an O vacancy near the interface of HfO2/SiO2 on Si(001), 0.8 Å into the amorphous SiO2 from interface 3, the second interface of SiO2 with HfO2, total charge +1, reaction: H in the O vacancy → the vacancy + H on a nearby anion by r²SCAN + transition-state theory with a kT/h prefactor (remark: one path at one site in one model; not checked against measurements) → log10 of the forward rate constant (s⁻¹) from the ZPE-corrected barrier at 125 °C -10.9, log10 of the forward rate constant (s⁻¹) from the ZPE-corrected barrier at 400 °C -0.9
uncovered (111) face of CoSi2 with a terminal silicon–cobalt–silicon trilayer, O atom (bonded to C, and to Si of the surface; O-C 1.39 Å, O-surface Si 1.75 Å) of intact adsorbed W(CO)6, θ = 0.91 nm⁻² by RPBE ΔSCF on r²SCAN+rVV10 geometries (remark: its lab check passed, but had no case like this; partly dissociated, with a bond stretched by over 18%; at best metastable, as a reacted form is lower) → BE(O 1s) relative to the Fermi edge with single-line experimental calibration 530.95 eV
β-trisilicon tetranitride, O_{N}-P_{Si} complex, ground-state structure at each charge state q by HSE (remark: the pair may not be bound; not checked against measurements) → ε(+2/0) − E_VBM at ΔV/V = -1.5% (hydrostatic) 1.842 eV, ε(+2/0) − E_VBM at ΔV/V = +1.5% (hydrostatic) 1.770 eV, ε(+2/0) − E_VBM at -2% biaxial (001) strain 1.950 eV, ε(+2/0) − E_VBM at +2% biaxial (001) strain 1.635 eV, ε(+2/0) − E_VBM for the lowest-energy orientation under [100] uniaxial stress at -1% strain 1.810 eV, ε(+2/0) − E_VBM for the lowest-energy orientation under [100] uniaxial stress at +1% strain 1.770 eV
H/Si(001)-(2×1), reaction C (second layer) + Si (top layer) → C (top layer) + Si (second layer) (direct exchange between the top two layers; the two bonded atoms swap places directly, with no adatom or vacancy to help), 2.36 nm² slab cell by r²SCAN+rVV10 (remark: a structure isn't fully relaxed; its electronic state is in doubt) → ZPVE correction to the activation barrier 0.00 eV
Ir (Fm-3m), dissolved La by PBEsol on r²SCAN geometries (remark: the same calculation in r2SCAN missed its lab check on differences between solutes; may not be converged with the cell's size; this route is in doubt) → equilibrium activation enthalpy of vacancy-assisted diffusion, with its most stable site as the zero of energy 3.40 eV
amorphous indium gallium zinc oxide with an atomic ratio of In:Ga:Zn = 2:2:1, O atom (bonded to 2 Ga and 1 Zn; 3.75 Å from the defect) at interstitial H (charge -1; as H on metal; nearest metals Zn at 1.9 Å, In at 1.9 Å, In at 2.1 Å, In at 3.2 Å and In at 3.3 Å) by r²SCAN (remark: not checked against measurements; a learned potential made the glass; usually not the lowest form at this charge; without the cell's charged background, about 0.2 eV higher per unit of positive charge; with the core hole its sign may differ) → initial-state ΔBE(O 1s) vs. the O mean in the defect-free film -0.36 eV, defect-induced initial-state shift in the O 1s binding energy of the same atom 0.03 eV
low-density a-InGaZnO4 (ρ = 4.75 g/cm³), O atom (bonded to 2 In and 1 Zn; 3.04 Å from the defect) at an O vacancy holding two H (charge 0; as two H on metals; the missing O was bonded to 2 In and 1 Ga; nearest metals Ga at 1.9 Å, In at 2.3 Å, In at 2.3 Å, In at 3.5 Å and Zn at 4.0 Å) by HSE06 on r²SCAN geometries (remark: such values missed their lab check; a learned potential made the glass) → ¹⁷O quadrupolar coupling constant C_Q 5.14 MHz
gas-phase dissociative ionization e⁻ + Ir(hfac)(C2H4)2 → Ir(hfac)(C2H4) + C2H4⁺ + 2 e⁻, hfac: hexafluoroacetylacetonato by PBE0-D3(BJ)//ωB97X-D3(BJ) (remark: not checked against measurements) → thermochemical threshold at 0 K 12.65 eV
reaction TaH2(Cp)* → TaH(Cp)* + H* on N-terminated ε-TaN(10-11) by harmonic transition-state theory on optB88-vdW//rev-vdW-DF2 (remark: the same calculation in rev-vdW-DF2 missed its lab check on barriers; the barrier may be too low, as DFT didn't follow the whole path) → log10 of the rate constant of the forward reaction in s⁻¹ at 200 °C 7.0, log10 of the rate constant of the forward reaction in s⁻¹ at 300 °C 8.2, log10 of the rate constant of the forward reaction in s⁻¹ at 400 °C 9.0, log10 kb (s⁻¹ per site, unit coverages) at 300 °C 7.6
amorphous In-Ga-Zn oxide (In:Ga:Zn = 1:2:1), O atom (bonded to 2 In and 1 Ga; 2.63 Å from the defect) at an O vacancy (charge +2; the missing O was bonded to 2 In and 1 Ga; nearest metals Ga at 2.0 Å, In at 2.0 Å, In at 2.9 Å, In at 3.4 Å and Ga at 3.5 Å) by r²SCAN (remark: such values missed their lab check; a learned potential made the glass; includes a lasting rearrangement of the glass) → ¹⁷O quadrupolar coupling constant C_Q 5.81 MHz, EFG asymmetry parameter η 0.10
adsorbate-free Cu(111) against model SiOCH (methylated a-SiO2, 2.8 Si-bound CH3 and 1.4 OH per square nanometre), initial uptake of bis(ethylcyclopentadienyl)ruthenium after the inhibitor benzenethiol (100 Pa; a layer with a one-molecule gap in each cell wherever it stays), precursor pressure at the surface 10 Pa by transition-state theory on optB88-vdW//r²SCAN+rVV10 (no better than guessing on published processes) (remark: r2SCAN+rVV10 missed its lab check on sticking probabilities; first steps on ideal surfaces, not a film's selectivity; one patch of a glass that a learned potential made; the slab may have a lower form; this approach missed its lab check on selectivity; uptake on Cu(111) may be too high; uptake on SiOCH may be too high) → base-10 logarithm of the uptake rate on Cu(111) relative to SiOCH at 250 °C -9.7
Mg substituting for In, with H added, near the a-HfO2/a-In2O3 interface, at a depth of 3.0 Å in amorphous In2O3 from interface 1 by r²SCAN (remark: one site in one model; includes a wider rearrangement of the stack; its depth differs with its charge; not checked against measurements) → energy required to remove the H atom to a free atom, with the Fermi level at the VBM of amorphous In2O3 5.13 eV
B adatom on free-standing monolayer 2H-WSe2 by rev-vdW-DF2 (remark: the same atoms are lower as another defect; not checked against measurements) → ΔHf for q = 0 with α-B as the reservoir 4.05 eV
Re(0001) with a terrace F density of 1.0 per nm², etch step *ReF + *F → ReF2(g) (the Re is an adatom, and takes F from the terrace), lateral cell area of 1.05 nm² by r²SCAN+rVV10 → zero-point vibrational energy correction to the activation barrier -0.02 eV
amorphous indium gallium zinc oxide with an atomic ratio of In:Ga:Zn = 3:2:1, Zn atom (bonded to 4 O; 3.75 Å from the defect) at an O vacancy holding one H (charge +1; as H on metal; the missing O was bonded to 3 In and 1 Ga; nearest metals Ga at 2.1 Å, In at 2.2 Å, In at 2.3 Å, In at 2.6 Å and Zn at 3.6 Å) by r²SCAN (remark: such values missed their lab check; a learned potential made the glass) → zinc-67 quadrupolar coupling C_Q 24.5 MHz, EFG asymmetry parameter η 0.32
unsupported (110) nanosheet comprising 6 cationic layers of t-HfO2 (P42/nmc), Miller indices referred to a 3.6 × 3.6 × 5.2 Å cell, 3 H2O adsorbed per 26 Å² surface cell on each side by one-shot HSE06 on r²SCAN+rVV10 orbitals and geometries (remark: not checked against measurements) → relative energy (references: bulk monoclinic P21/c and free H2O, 0 K) 48.2 meV per cation, total energy of the corresponding bulk phase relative to the bulk m-phase (P21/c) 155.5 meV per cation
clean Mo(110) surface, reaction WF6 → WF5* + F*, lateral cell area: 1.12 nm² by RPBE//r²SCAN+rVV10 (remark: not checked against measurements) → reaction energy to the adsorbed products, relative to the separated reactants -0.98 eV
near-interface V_N, Si3N4 on the polar faces of GaN, 5.1 Å into the amorphous Si3N4 from interface 1, the Ga face, (0001), of GaN against Si3N4, total charge +1, reaction: among the atoms of the N vacancy + H2, a step that breaks Si-N, Si-N and H-H and forms H-Si, N-Si, Si-H, Si-H and Si-N by HSE (remark: one path at one site in one model; a more direct path may be much lower; not checked against measurements) → activation barrier in the forward direction 0.50 eV
an isolated pair of neutral Zr and Os atoms, lowest electronic state found, relative to the separate atoms by scalar-relativistic MP2 (remark: not checked against measurements; less sure, as one determinant describes the pair poorly) → interaction energy at a separation of 0.8 Å 626.3 eV
tBuCOOH adsorbed on α-cristobalite SiO2(101) with 2.4 OSiMe3 and 2.4 OH per nm², coverage 0.61 per nm², reacted: C6H13O2 (with CH3 from the surface, on Si) by HSE06-D3//r²SCAN+rVV10 (remark: not checked against measurements; one of several forms of this termination; other products may be lower) → E_ads for reactive adsorption from the gas phase (negative if exothermic) -1.33 eV
surface step CH3CH(CH)NC(CH3)NCH(CH2)CH3* + O* → CH3CH(CH)NC(CH3)NCH(CH)CH3* + OH* on the (0001) face of cobalt by optB88-vdW//rev-vdW-DF2 (remark: not checked against measurements) → reaction energy E_rxn, non-interacting separate adsorbates 0.12 eV
gaseous CHF2Cl, name: chlorodifluoromethane by ωB97M-V without VV10//ωB97X-D3(BJ) → electric dipole moment 1.44 D, static electronic polarizability (αxx + αyy + αzz)/3 4.68 Å^3
tungsten monocarbide (WC) (P-6m2), substrate-free layer, 0.51 nm thick, parallel to the (10-10) plane, 4 atomic planes, top and bottom surfaces differ, upper one terminated by C by PBEsol on rescaled r²SCAN geometries (remark: not checked against measurements) → energy per atom relative to the bulk crystal at 0 K 1.038 eV/atom, energy relative to bulk, normalised to the nominal surface area (T = 0 K) 4.05 J/m^2
AlN (amorphous), reaction Al-N + H2 → Al-H + H-N of one molecule with one Al-N bond, single 2.04 Å bond chosen for low ETS, 4 N around the attacked Al and 4 Al around the leaving N, whose other bonds make 87°, 114° and 116° with this one by r²SCAN+rVV10 (remark: this method missed its lab check on reaction energies; a learned potential made the glass; the search is unsure in glasses with a metal) → reaction energy ΔE referenced to the isolated molecule and the bare glass, negative if favorable 0.20 eV